{"formula": "Ba2Sr3Al9 intermetallic", "sg": "R-3m", "xc": "DFT-r2SCAN", "imaginary part of the dielectric constant due to interband transitions at 0.5 eV": 33, "imaginary part of the dielectric constant due to interband transitions at 0.75 eV": 37, "imaginary part of the dielectric constant due to interband transitions at 1 eV": 32, "imaginary part of the dielectric constant due to interband transitions at 1.25 eV": 32, "imaginary part of the dielectric constant due to interband transitions at 1.5 eV": 23, "imaginary part of the dielectric constant due to interband transitions at 2 eV": 21}
{"formula": "SrAgZn2F8 (strontium silver zinc fluoride)", "sg": "I-4", "xc": "DFT-r2SCAN", "Ag 4d orbital occupancy per atom": 9.3, "barycentre of the filled part of the Ag 4d band referenced to the valence band edge Ev [eV]": -1.82, "Zn 3d orbital occupancy per atom": 9.9, "barycentre of the filled part of the Zn 3d band referenced to the valence band edge Ev [eV]": -3.17, "F 2p orbital occupancy per atom": 5.7, "barycentre of the filled part of the F 2p band referenced to the valence band edge Ev [eV]": -2.47}
{"formula": "CaScSn2 intermetallic", "sg": "Amm2", "xc": "DFT-r2SCAN", "formation energy [eV per atom]": -0.61}
{"formula": "Pd3PtAg2 intermetallic", "sg": "P21/m", "xc": "DFT-r2SCAN", "imaginary part of the dielectric constant due to interband transitions at 3 eV": 9.8, "imaginary part of the dielectric constant due to interband transitions at 5 eV": 5.0}
{"formula": "K2Li4AsP", "sg": "Pmm2", "xc": "DFT-r2SCAN", "nearest-neighbour spacing d(Li–Li) [Å]": 2.52, "closest Li–P contact distance [Å]": 2.52, "closest Li–As contact distance [Å]": 2.59, "closest K–Li contact distance [Å]": 3.33}
{"formula": "YbPd2Si2", "sg": "I4/mmm", "xc": "DFT-r2SCAN", "N(EF) [per eV per atom]": 0.97}
{"formula": "Pr2Cr3Co14", "sg": "R-3m", "xc": "DFT-r2SCAN", "formation energy [eV per atom]": 0.18}
{"formula": "Nb3AsP6O24", "sg": "R3", "xc": "r²SCAN shifted to the HSE06 gap", "lowest photon energy with direct absorption coefficient α_dir ≥ 1 μm⁻¹ [eV]": 3.21, "theoretical absorption onset relative to the band gap [eV]": 0.04, "lowest photon energy with direct absorption coefficient α_dir ≥ 10 μm⁻¹ [eV]": 3.83, "absorption coefficient at 589 nm from direct transitions [per μm]": 0.00, "ideal PCE at 0.5 μm absorber thickness (direct transitions only) [%]": 2.6}